First-principles data

Q: What does DFT (PBEsol) give for a free-standing 2D crystal of Si3C5?
A: The average nearest-neighbor distance ⟨dNN⟩ is 1.602 Å, the out-of-plane distance between the outermost atoms is 0.000 Å, the cell length a is 5.884 Å, the C–neighbour distance averaged over the 3 closest atoms is 1.662 Å and the Si–neighbour distance averaged over the 3 closest atoms is 1.772 Å.

Q: What does DFT (PBEsol) give for a (11-20)-oriented surface of SrFCl (P6_3/mmc, No. 194) (film 8.2 angstroms in thickness)?
A: The average nearest-neighbor distance ⟨dNN⟩ is 2.537 Å, the vertical distance between the film's topmost and bottommost nuclei is 6.490 Å and the shortest interatomic contact is 2.253 Å.

Q: What does DFT (PBEsol) give for a (11-20)-oriented surface of Ag2CuIn (P3m1, No. 156) (film 7.4 angstroms in thickness)?
A: The average nearest-neighbor distance ⟨dNN⟩ is 2.638 Å, the vertical distance between the film's topmost and bottommost nuclei is 6.560 Å and the shortest interatomic contact is 2.446 Å.

Q: What does PBE+D3(BJ) give for a free-standing 2D crystal of Fe2SeTe (P4/nmm, No. 129) (3-layer slab)?
A: The average nearest-neighbor distance ⟨dNN⟩ is 2.437 Å, the out-of-plane distance between the outermost atoms is 15.48 Å and the avg. interlayer spacing is 6.007 Å.

Task: estimate the DFT (PBE) result for a (10-10)-oriented surface of SiNb2N3 (P-3m1, No. 164) (film 7.4 angstroms in thickness).
Answer: average nearest-neighbor distance ⟨dNN⟩ 1.924 Å, vertical distance between the film's topmost and bottommost nuclei 6.400 Å and shortest interatomic contact 1.787 Å

Task: estimate the DFT (PBEsol) result for the (010) surface of TaVO5 (P21/m) (9.3 Å film).
Answer: average nearest-neighbor distance ⟨dNN⟩ 1.788 Å, vertical distance between the film's topmost and bottommost nuclei 8.527 Å and shortest interatomic contact 1.587 Å

Q: What does DFT (PBEsol) give for the (11-20) surface of InScNP (R3m) (7.5 Å film)?
A: The average nearest-neighbor distance ⟨dNN⟩ is 2.161 Å, the vertical distance between the film's topmost and bottommost nuclei is 6.929 Å and the shortest interatomic contact is 1.963 Å.

Q: What does DFT (PBEsol) give for a (10-10)-oriented surface of hcp Zr (film 13.8 angstroms in thickness)?
A: The average nearest-neighbor distance ⟨dNN⟩ is 3.097 Å, the vertical distance between the film's topmost and bottommost nuclei is 11.73 Å and the shortest interatomic contact is 3.057 Å.

Task: estimate the DFT (PBE) result for a (10-10)-oriented surface of TaAl (R-3m, No. 166) (film 5.9 angstroms in thickness).
Answer: average nearest-neighbor distance ⟨dNN⟩ 2.743 Å, vertical distance between the film's topmost and bottommost nuclei 4.550 Å and shortest interatomic contact 2.725 Å

Q: What does DFT (PBEsol) give for a (110)-oriented surface of GaAs (film 10.1 angstroms in thickness)?
A: The average nearest-neighbor distance ⟨dNN⟩ is 2.450 Å, the vertical distance between the film's topmost and bottommost nuclei is 8.521 Å and the shortest interatomic contact is 2.432 Å.

Task: estimate the DFT (PBEsol) result for the (110) surface of Heusler Co2MnSi (Fm-3m) (5.9 Å film).
Answer: average nearest-neighbor distance ⟨dNN⟩ 2.350 Å, vertical distance between the film's topmost and bottommost nuclei 4.140 Å and shortest interatomic contact 2.281 Å

Q: What does DFT (PBEsol) give for the (11-20) surface of TaNbC (P3m1) (6.2 Å film)?
A: The average nearest-neighbor distance ⟨dNN⟩ is 2.101 Å, the vertical distance between the film's topmost and bottommost nuclei is 4.533 Å and the shortest interatomic contact is 2.068 Å.

Task: estimate the DFT (PBEsol) result for a (010)-oriented surface of marcasite-type RuSb2 (Pnnm, No. 58) (film 10.0 angstroms in thickness).
Answer: average nearest-neighbor distance ⟨dNN⟩ 2.573 Å, vertical distance between the film's topmost and bottommost nuclei 8.703 Å and shortest interatomic contact 2.492 Å

Q: What does DFT (PBEsol) give for a (101)-oriented surface of BaCo2As2 (I4/mmm, No. 139) (film 7.4 angstroms in thickness)?
A: The average nearest-neighbor distance ⟨dNN⟩ is 2.458 Å, the vertical distance between the film's topmost and bottommost nuclei is 6.255 Å and the shortest interatomic contact is 2.230 Å.

Q: What does DFT (PBEsol) give for a (010)-oriented surface of PtPdGe2 (Pmc2_1, No. 26) (film 6.1 angstroms in thickness)?
A: The average nearest-neighbor distance ⟨dNN⟩ is 2.453 Å, the vertical distance between the film's topmost and bottommost nuclei is 4.732 Å and the shortest interatomic contact is 2.419 Å.

Q: What does DFT (PBEsol) give for a (110)-oriented surface of L10-ordered MnGa (film 11.3 angstroms in thickness)?
A: The average nearest-neighbor distance ⟨dNN⟩ is 2.586 Å, the vertical distance between the film's topmost and bottommost nuclei is 9.827 Å and the shortest interatomic contact is 2.554 Å.

Task: estimate the DFT (PBEsol) result for the (110) surface of PbBi (P4/mmm) (12.2 Å film).
Answer: average nearest-neighbor distance ⟨dNN⟩ 3.370 Å, vertical distance between the film's topmost and bottommost nuclei 9.706 Å and shortest interatomic contact 3.288 Å

Q: What does DFT (PBE) give for a (11-20)-oriented surface of In4AlN2Sb3 (R3m, No. 160) (film 4.1 angstroms in thickness)?
A: The average nearest-neighbor distance ⟨dNN⟩ is 2.343 Å, the vertical distance between the film's topmost and bottommost nuclei is 3.412 Å and the shortest interatomic contact is 2.104 Å.

Task: estimate the DFT-LDA result for a (11-20)-oriented surface of MnFePt (P3m1, No. 156) (film 3.9 angstroms in thickness) (remark: doubtful).
Answer: average nearest-neighbor distance ⟨dNN⟩ 2.296 Å, vertical distance between the film's topmost and bottommost nuclei 2.685 Å and shortest interatomic contact 2.076 Å

Q: What does DFT (PBE) give for the (11-20) surface of TaMoCN (P3m1) (4.4 Å film)?
A: The average nearest-neighbor distance ⟨dNN⟩ is 2.101 Å, the vertical distance between the film's topmost and bottommost nuclei is 2.832 Å and the shortest interatomic contact is 2.075 Å.

Q: What does DFT (PBE) give for a (11-20)-oriented surface of hexagonal FeSe (film 3.8 angstroms in thickness)?
A: The average nearest-neighbor distance ⟨dNN⟩ is 2.518 Å, the vertical distance between the film's topmost and bottommost nuclei is 2.828 Å and the shortest interatomic contact is 2.517 Å.

Q: What does DFT (PBEsol) give for a (100)-cut slab of TiGa3 (approx. thickness 8 Å, Ge instead of the outermost Ga)?
A: The average nearest-neighbor distance ⟨dNN⟩ is 2.654 Å, the out-of-plane distance between the outermost atoms is 6.079 Å and the substituent–host NN distance in the slab is 2.646 Å.

Q: What does DFT (PBEsol) give for a (010)-oriented surface of Sc2Pt3Si2 (Pbam, No. 55) (film 13.0 angstroms in thickness)?
A: The average nearest-neighbor distance ⟨dNN⟩ is 2.526 Å, the vertical distance between the film's topmost and bottommost nuclei is 11.48 Å and the shortest interatomic contact is 2.374 Å.

Task: estimate the DFT (PBEsol) result for a (010)-oriented surface of Pt2GeSi (Pmc2_1, No. 26) (film 12.0 angstroms in thickness).
Answer: average nearest-neighbor distance ⟨dNN⟩ 2.405 Å, vertical distance between the film's topmost and bottommost nuclei 10.53 Å and shortest interatomic contact 2.329 Å

Task: estimate the DFT (PBEsol) result for a (100)-oriented surface of Co2GeSi (P2_1, No. 4) (film 13.4 angstroms in thickness).
Answer: average nearest-neighbor distance ⟨dNN⟩ 2.321 Å, vertical distance between the film's topmost and bottommost nuclei 12.17 Å and shortest interatomic contact 2.267 Å

Q: What does DFT (PBE) give for a (110)-oriented surface of Si-II (film 8.5 angstroms in thickness)?
A: The average nearest-neighbor distance ⟨dNN⟩ is 2.439 Å, the vertical distance between the film's topmost and bottommost nuclei is 6.656 Å and the shortest interatomic contact is 2.419 Å.

Q: What does DFT (PBEsol) give for the (0001) surface of 4H-Ag (P63/mmc) (4.7 Å film)?
A: The average nearest-neighbor distance ⟨dNN⟩ is 2.840 Å, the vertical distance between the film's topmost and bottommost nuclei is 2.314 Å and the shortest interatomic contact is 2.840 Å.

Q: What does DFT (PBE) give for a (100)-oriented surface of FePtGeSi (P2_1, No. 4) (film 9.4 angstroms in thickness) (remark: doubtful)?
A: The average nearest-neighbor distance ⟨dNN⟩ is 2.344 Å, the vertical distance between the film's topmost and bottommost nuclei is 8.069 Å and the shortest interatomic contact is 2.285 Å.

Q: What does DFT (PBE) give for a (110)-oriented surface of NaLiSe (F-43m, No. 216) (film 13.8 angstroms in thickness) (remark: doubtful: the cells may differ in a second way, such as a distortion that only some of them made, so their differences needn't come from the stated change)?
A: The average nearest-neighbor distance ⟨dNN⟩ is 2.649 Å, the vertical distance between the film's topmost and bottommost nuclei is 12.86 Å and the shortest interatomic contact is 2.537 Å.

Q: What does DFT (PBEsol) give for a (0001)-oriented surface of C40 NbSi2 (film 6.6 angstroms in thickness)?
A: The average nearest-neighbor distance ⟨dNN⟩ is 2.579 Å, the vertical distance between the film's topmost and bottommost nuclei is 4.453 Å and the shortest interatomic contact is 2.552 Å.

Q: What does DFT (PBEsol) give for a (001)-oriented surface of Mg2ZnO3 (I4/mmm, No. 139) (film 12.7 angstroms in thickness)?
A: The average nearest-neighbor distance ⟨dNN⟩ is 2.099 Å, the vertical distance between the film's topmost and bottommost nuclei is 10.65 Å and the shortest interatomic contact is 2.073 Å.

Task: estimate the DFT (PBEsol) result for a (11-20)-oriented surface of AlGaN2 (P3m1, No. 156) (film 7.9 angstroms in thickness).
Answer: average nearest-neighbor distance ⟨dNN⟩ 1.863 Å, vertical distance between the film's topmost and bottommost nuclei 6.433 Å and shortest interatomic contact 1.780 Å